DFT results

Within r²SCAN+rVV10, the reaction O-GaCl2* + H → O-GaCl* + HCl (ligand's removal by a hydrogen atom; following O-H* + GaCl3 → O-GaCl2* + HCl; the grafted Ga is bonded to one O and one OH of the surface) on SiO₂(101) surface (α-cristobalite) bearing 4.9 OH/nm² as single silanols (slab model with a 1.63 nm² lateral cell) (remark: not checked against measurements) is found to have an activation barrier from the adsorbed state of 0.40 eV, a transition-state energy relative to the separated reactants of 0.30 eV, a backward barrier from the adsorbed products of 0.71 eV and an overall energy barrier including desorption (largest rise from any state to a later one) of 0.40 eV.